DFT results

ZnO, Cr atom occupying a Zn lattice site, +1 charge state with 3 unpaired e⁻ | r²SCAN | on-site force constant of Cr (softest direction): 18.0 eV/Å² | on-site force constant of Cr (intermediate direction): 18.5 eV/Å² | on-site force constant of Cr (stiffest direction): 21.7 eV/Å²